Crystal; Symmetry; System; Functional; Mean transverse strain [%]
NdBa2SbO6; R-3; -2.4% uniaxial strain parallel to [0001]; PBEsol; 0.698